r2SCAN meta-GGA run on Y-Pd-Pt compound YPd8Pt4 (I4/mmm) finished: imaginary part of the interband dielectric function at 3 eV = 14, imaginary part of the interband dielectric function at 5 eV = 4.9